Computed values

a single Co adatom on Mo(110) with Ir in a quarter of its top layer by r²SCAN+rVV10 (remark: this method missed its lab check on metal adatoms; the added element's arrangement is assumed) -> atomic adsorption energy with respect to the isolated atom (negative means binding) -4.347 eV